DFT results

[DFT (r2SCAN)] interstitial O near the interface of HfO2/SiO2 on Si0.5Ge0.5(001) strained to Si, 0.1 Å into the amorphous SiO2 from interface 1, the upper (001) face of Si0.5Ge0.5 against SiO2, bonded to 2 Si at charge 0, bonded to 2 Si at charge -2 (remark: one site in one model; shallow levels aren't counted; the defect moves or rebonds away from this site): charge state stable throughout the band gap of Si0.5Ge0.5 = 0.00 e
[hybrid DFT (HSE06)] Ge on Si's site near the interface of SiO2 on Si0.5Ge0.5(001) strained to Si, 5.8 Å into the amorphous SiO2 from interface 1, at a site bonded to 4 O (remark: one site in one model; shallow levels aren't counted): charge state stable throughout the band gap of Si0.5Ge0.5 = 0.00 e